Calculations on hafnium zirconate (No. 7) with PBEsol yield an E_form of -3.61 eV per atom. Calculations on Ti4SiC2Sb (No. 187) with HSE06 (remark: doubtful: it includes the strain energy of another functional's geometry) yield an E_form of -0.83 eV per atom. With HSE06, we obtain for HfSeTe (No. 216) (remark: doubtful: it includes the strain energy of another functional's geometry) an E_form of -1.24 eV per atom. Calculations on cadmium monosulfide (No. 160) with PBEsol yield an E_form of -0.64 eV per atom. As measured, CdS (wurtzite, P63mc) has a formation enthalpy of -144.3 kJ/mol (298 K). With r2SCAN, we obtain for Fe3CoPd4Mn4Ni4 (No. 10) (remark: doubtful: it includes the strain energy of another functional's geometry) an E_form of 0.05 eV per atom. Calculations on KAlC2O6 (No. 148) with r2SCAN yield an E_form of -2.12 eV per atom. With HSE06, we obtain for HfZr2Rh3 (Immm) (remark: doubtful: it includes the strain energy of another functional's geometry) an E_form of -1.06 eV per atom. With SevenNet-0 (machine-learned potential), we obtain for TaNbMoMn (No. 216) an E_form of -0.14 eV per atom. Calculations on Ca2Pd2Bi (P4/mbm) with PBEsol yield an E_form of -0.68 eV per atom. With PET-OMat-S (machine-learned potential), we obtain for LaLuNi2Sn (No. 65) an E_form of -0.56 eV per atom. With r²SCAN+SOC, we obtain for LaInAl (No. 62) an E_form of -0.57 eV per atom. With HSE06, we obtain for Hf3Ni2SiGe3 (No. 8) an E_form of -0.68 eV per atom. With PBEsol, we obtain for SnGe2C2Si7 (No. 8) an E_form of 0.25 eV per atom. With optB86b-vdW, we obtain for Ce4B3C5 (Pmm2) (remark: doubtful: it includes the strain energy of another functional's geometry) an E_form of -0.38 eV per atom. With PBEsol, we obtain for K2LiRhF6 (Fm-3m) an E_form of -2.43 eV per atom. With SCAN+rVV10, we obtain for CaRu2O6 (P-31m) (remark: doubtful: it includes the strain energy of another functional's geometry) an E_form of -1.66 eV per atom. With PET-OMat-S (machine-learned potential), we obtain for Ti3Nb3Ge4 (No. 38) an E_form of -0.59 eV per atom. Calculations on In2STe2 (Imm2) with r²SCAN+D4 yield an E_form of -0.53 eV per atom. With MACE-MPA-0 (machine-learned potential), we obtain for CsLiSeO4 (No. 216) an E_form of -1.55 eV per atom. With vdW-DF3-opt1, we obtain for LaYRuCu (No. 216) (remark: doubtful: it includes the strain energy of another functional's geometry) an E_form of -0.22 eV per atom. With r2SCAN, we obtain for La4CoPd3Ge4N4 (I-42m) an E_form of -1.03 eV per atom. With PBEsol+D3(BJ), we obtain for Cd4STe3 (No. 31) (remark: doubtful: it includes the strain energy of another functional's geometry) an E_form of -0.34 eV per atom. With rVV10, we obtain for a nanosheet of HfTaSnSe6 (No. 8) (1 layer) an E_form of -0.64 eV per atom. With LDA, we obtain for Cs4RbCuSb2 (No. 166) (remark: doubtful: it includes the strain energy of another functional's geometry) an E_form of -0.36 eV per atom. With PBEsol, we obtain for Fr2Se3 (No. 36) an E_form of -0.77 eV per atom. With HSE06, we obtain for ScNbO4 (C2/c) an E_form of -3.19 eV per atom. With PBEsol, we obtain for Mg5Ta4 (No. 139) an E_form of 0.19 eV per atom. With PET-OMat-S (machine-learned potential), we obtain for Fe2CoNi2 (R-3m) an E_form of 0.01 eV per atom. Calculations on Fr3KBrCl3 (No. 38) with HSE06 yield an E_form of -1.96 eV per atom. Calculations on GaAl2P3 (No. 20) with r2SCAN yield an E_form of -0.67 eV per atom. Calculations on CoPt2Ni2Si4 (No. 156) with LDA (remark: doubtful: it includes the strain energy of another functional's geometry) yield an E_form of -0.40 eV per atom. Calculations on BaPb4Te2S3 (No. 44) with MS1 (remark: doubtful: it includes the strain energy of another functional's geometry) yield an E_form of -0.74 eV per atom.